First-principles data

| Crystal | Space group | Case | Method | Remark | Result |
|---|---|---|---|---|---|
| diamond cubic silicon | No. 227 | gallium at a substitutional site adjacent to a carbon interstitial, net spin 0 μB at charge +1 and 1 μB at charge 0, in a metastable form at charge 0 | r2SCAN meta-GGA | it has rearranged away from the named sites | generalised configuration coordinate offset ΔQ between the +1 and 0 charge states 8.97 amu^½ Å; largest shift in atomic position between the relaxed +1 and 0 charge states 1.02 Å |
| cubic cobalt monosilicide (CoSi) | No. 198 | freestanding 0.51-nm-thick (111)-oriented thin film, 8 atomic layers, unlike faces with the top one Co-terminated and cut 0.71 Å above the next Si layer, 300 K, current along [1-21] | PBEsol on rescaled r2SCAN geometries | not checked against measurements; a lower magnetic state may have been missed; functionals differ widely on its moments | ballistic conductance divided by width (Gb/W) 2.67 G₀/nm; ballistic conductance normalised to cross-sectional area 0.409 ×10¹⁵ S/m²; ballistic conductance per area normalized to the bulk value 5.32; CRTA conductivity divided by the bulk value at identical τ 3.87; percentage of ballistic conductance carried by majority-spin electrons 44 % |